At the r²SCAN+rVV10 level, TiNi₅ (C2/m) shows a theoretical band gap of 0.00 eV.

At the GW (G0W0 from r²SCAN) level, Al₄BPAs₄ (Imm2) shows a theoretical band gap of 1.52 eV.